Within r2SCAN+D3(BJ), Cl replacing S (next to 3 Ti) in trigonal TiPtS4 [P-3m1] (1/16 substitution) is found to have a N(E) within ~0.4 eV of EF of 0.314 states/eV per atom. Within r2SCAN, NiBiSe [P213] is found to have a N(E) within ~0.4 eV of EF of 0.480 states/eV per atom. A neutral missing Se atom (next to 3 Ga and 3 In) in monoclinic In4GaTe3Se2 [Cm] (30-site supercell) was studied in vdW-DF-cx, where its N(E) within ~0.4 eV of EF equals 0.359 states/eV per atom. Within r2SCAN, Ag replacing Ni in tetragonal Ti2Pt2NiCuAl2 [P-4m2] (1/4 substitution) is found to have a N(E) within ~0.4 eV of EF of 0.537 states/eV per atom. Within r2SCAN-L, trigonal K3TiTa2O9 [P-3m1] is found to have a N(E) within ~0.4 eV of EF of 0.389 states/eV per atom. Within PBEsol, orthorhombic CrRu6Pd2 [Immm] is found to have a N(E) within ~0.4 eV of EF of 1.034 states/eV per atom and a mixing enthalpy with respect to I4/mmm CrRu8 and I4/mmm CrPd8 of 32.11 meV atom⁻¹. Within PBEsol, Ge replacing O (4-fold site) in perovskite YTiO3 [Pnma] (1/24 substitution) (remark: doubtful: the moment doesn't fit the electron count, so bands are partly filled on this k-mesh) is found to have a N(E) within ~0.4 eV of EF of 0.417 states/eV per atom, a spin polarisation of the electronic states near the Fermi level of 40.47 %, a total magnetization of the cell of 4.827 μB and a largest single-site spin moment (m_max) of 0.509 μB. monoclinic W2Sb3 [C2/m] was studied in PBEsol, where its N(E) within ~0.4 eV of EF equals 0.491 states/eV per atom. Ni replacing Pd (next to 6 Sn and 3 Y) in trigonal YPdSn [P31m] (1/9 substitution) was studied in HISS, where its N(E) within ~0.4 eV of EF equals 0.295 states/eV per atom. tetragonal YCu4Ga2 [I4/mmm] was studied in PBEsol, where its N(E) within ~0.4 eV of EF equals 0.327 states/eV per atom. triclinic TiMo3Se3Te5 [P1] was studied in HSEsol (remark: doubtful: the average over energy may be far from the value at the Fermi level itself, and can even change the other way), where its N(E) within ~0.4 eV of EF equals 0.299 states/eV per atom. Ag replacing Ni in L10 NiPt [P4/mmm] (with 25% silver) was studied in r2SCAN, where its N(E) within ~0.4 eV of EF equals 0.987 states/eV per atom, its spin polarisation of the electronic states near the Fermi level equals -55.07 %, its total magnetization of the cell equals 3.887 μB and its largest single-site spin moment (m_max) equals 0.999 μB. Within PBEsol, SnPt2STe4Se [Cm] is found to have a N(E) within ~0.4 eV of EF of 0.338 states/eV per atom, a GH of 24.81 GPa, a VRH Young's modulus of 63.51 GPa, a νH of 0.280, a longitudinal wave velocity of the polycrystalline aggregate of 3.083 km/s and a shear sound speed (polycrystalline) of 1.705 km/s. Within OFR2, tetragonal YMn2Pd9 [P4/mmm] (remark: not the ground state) is found to have a N(E) within ~0.4 eV of EF of 0.790 states/eV per atom, a spin polarisation of the electronic states near the Fermi level of -3.08 % and a largest single-site spin moment (m_max) of 4.004 μB. Pt7ZnCu [P312] was studied in HSEsol, where its N(E) within ~0.4 eV of EF equals 0.575 states/eV per atom and its mixing enthalpy with respect to P-31m Pt7Cu2 and P-31m Pt7Zn2 equals -16.05 meV atom⁻¹. Within HSE06, a neutral native La interstitial in cubic LaPd7 [Fm-3m] (32-site supercell) is found to have a N(E) within ~0.4 eV of EF of 0.339 states/eV per atom. Within r2SCAN, Cd substituting for Ag (site 3 of 3) in Ag3Cu [P4/nmm] (1 in 24) is found to have a N(E) within ~0.4 eV of EF of 0.282 states/eV per atom. Ru replacing Co (site 2 of 3) in rhombohedral YbCo3 [R-3m] (with 11.1% ruthenium) was studied in optB88-vdW (remark: 4f moments left out), where its N(E) within ~0.4 eV of EF equals 1.373 states/eV per atom, its spin polarisation of the electronic states near the Fermi level equals -44.03 %, its total magnetization of the cell equals 9.792 μB and its largest single-site spin moment (m_max) equals 1.569 μB. Within PBEsol, trigonal Ti3Ta4NbC4 [P3m1] is found to have a N(E) within ~0.4 eV of EF of 0.676 states/eV per atom. Within r2SCAN, N replacing C in cubic V3Al2C [P4_132] (1/4 substitution) is found to have a N(E) within ~0.4 eV of EF of 0.497 states/eV per atom. Within r2SCAN, a neutral Au antisite on the Mn site in tetragonal NbMnAu2 [P4/mmm] (32-site supercell) is found to have a N(E) within ~0.4 eV of EF of 0.566 states/eV per atom, a spin polarisation of the electronic states near the Fermi level of 0.41 %, a total magnetization of the cell of 4.589 μB and a largest single-site spin moment (m_max) of 4.100 μB. tetragonal La2H5 [I4_1/amd] was studied in mBEEF, where its N(E) within ~0.4 eV of EF equals 0.179 states/eV per atom. A neutral missing Zr atom (next to 12 Zr) in tetragonal MgZr3 [P4/mmm] (36-site supercell) was studied in r2SCAN, where its N(E) within ~0.4 eV of EF equals 0.995 states/eV per atom. Within PBEsol, a neutral Mg-on-Sn antisite in MgLa9Sn2 [P4/mmm] (24-atom cell) is found to have a N(E) within ~0.4 eV of EF of 1.248 states/eV per atom. ZrTaC2 [P3m1] was studied in HSE06, where its N(E) within ~0.4 eV of EF equals 0.210 states/eV per atom. Fe replacing Mn in tetragonal ScMnGe [P4/nmm] (1/8 substitution) was studied in HSE12, where its N(E) within ~0.4 eV of EF equals 0.268 states/eV per atom, its spin polarisation of the electronic states near the Fermi level equals -43.33 %, its total magnetization of the cell equals 28.9 μB and its largest single-site spin moment (m_max) equals 3.937 μB. Na replacing Sc in CrB-type ScSi [Cmcm] (1/14 substitution) was studied in HSE06, where its N(E) within ~0.4 eV of EF equals 0.378 states/eV per atom. Within r2SCAN+SOC, Hf4TiC5 [I4/m] is found to have a N(E) within ~0.4 eV of EF of 0.120 states/eV per atom. monoclinic CrRu5 [Cm] was studied in SCAN+rVV10, where its N(E) within ~0.4 eV of EF equals 0.849 states/eV per atom. Se substituting for P in LaNiP [P63/mmc] (1 in 12) was studied in LDA, where its N(E) within ~0.4 eV of EF equals 0.617 states/eV per atom. Within LDA, Ti4Cu3 [P6/mmm] is found to have a N(E) within ~0.4 eV of EF of 1.215 states/eV per atom. A neutral missing In atom (10-fold site) in tetragonal NiIn5 [I4/mcm] (24-site supercell) was studied in r2SCAN+rVV10 (remark: doubtful), where its N(E) within ~0.4 eV of EF equals 0.425 states/eV per atom.